First-principles data

With r2SCAN, we obtain for Mn6Rh5Al (space group Cmmm) an energy of formation of -0.5 eV/atom.
With r²SCAN+rVV10, we obtain for the (100) surface of tetragonal LiHgPS$_4$ (space group I$\bar{4}$) a semilocal electron affinity of 3.61 eV and a semilocal ionisation energy of 6.28 eV.
Calculations on the (11$\bar{2}$) surface of monoclinic ZrNb$_5$C$_4$ (space group C2/m) with LDA yield a work function of 4.1 eV.
With r²SCAN+rVV10, we obtain for monoclinic La$_3$Pt$_4$Ga$_7$ (space group C2/m) a calculated band gap of 0.0 eV.